Calculated properties

Crystal, System, Method, Remark, Result
bare Ru(0001) slab, "reaction [C2H4S2]H* + Hf(NMe2)4 → [C2H4S2]Hf(NMe2)3* + HNMe2 (Hf(NMe2)4 = tetrakis(dimethylamido)hafnium) at a full inhibitor layer of 1,2-ethanedithiol (bound by ethanedithiol → C2H5S2* + ½ H2; 3.2 per nm²), less one molecule per cell,, 1.57 nm² supercell, gas pressure 10 Pa", transition-state theory on optB88-vdW//r²SCAN+rVV10, not checked against measurements; with estimated vibrations, "log10 of the net rate per site in s⁻¹, ignoring competing reactions (150 °C) 4.1; log10 of the net rate per site in s⁻¹, ignoring competing reactions (250 °C) 3.4; log10 of the net rate per site in s⁻¹, ignoring competing reactions (350 °C) 1.9"
bare (100) face of TiN, "reaction RuCpEt(CO)2 → Ru(C5H5)(CO)2* + Et* (RuCpEt(CO)2 = dicarbonyl(cyclopentadienyl)(ethyl)ruthenium) at a full inhibitor layer of acetylacetone (enol) (bound by Hacac → C5H7O2* + ½ H2; 3.4 per nm²), less one molecule per cell,, 1.78 nm² surface unit cell", r²SCAN+rVV10, its electronic state is in doubt, reacting Ru-C distance at the transition state 2.77 Å; reacting Ru-Ti distance at the transition state 4.22 Å; reacting C-Ti distance at the transition state 2.50 Å
methyl-functionalized amorphous SiO₂ (model of SiOCH) with 2.8 Si-CH₃/nm² and 1.4 OH/nm², "reaction [C9H17N2]* + Ru(tmm)(CO)3 → [C9H17N2]Ru(tmm)(CO)2* + CO (Ru(tmm)(CO)3 = tricarbonyl(trimethylenemethane)ruthenium) at a full inhibitor layer of 1,3-diisopropylimidazol-2-ylidene (bound by IiPr + H* → C9H17N2*; 0.7 per nm²), 1.45 nm² supercell, gas pressure 10 Pa", transition-state theory on rev-vdW-DF2//r²SCAN+rVV10, "not checked against measurements; a higher saddle may lie on the way; a product has no bond to the surface, and might desorb; an upper limit; from a constrained structure, not a true saddle; one patch of a glass that a learned potential made; the slab may have a lower form; with estimated vibrations", log10 of the reverse rate constant in s⁻¹ (250 °C) 7.4
bare W(110), "MoF6 adsorbed on a full inhibitor layer of butanethiol (bound by BuSH → C4H9S* + ½ H2; 6.1 per nm²), less one molecule per cell,, 1.48 nm² cell", r²SCAN+rVV10, "the inhibitors move aside, over an unknown barrier; the reference layer relaxed to a lower form", shortest distance from the molecule's Mo to the surface's W 2.84 Å; shortest distance from the molecule's F to the surface's W 2.05 Å; height of the precursor's Mo above the undisturbed layer's top heavy atom -4.5 Å; net Bader charge of the adsorbed molecule -2.17 e